Calculated properties

Ru(0001), with a full layer of H in fcc hollows, reaction SiMe3(NMe2) → C5H14NSi* + H* (by C-H scission; SiMe3(NMe2) = (dimethylamino)trimethylsilane), 1.01 nm² cell by optB88-vdW//r2SCAN+rVV10 (remark: not checked against measurements) => adsorbed-product state energy with respect to the isolated reactants 0.39 eV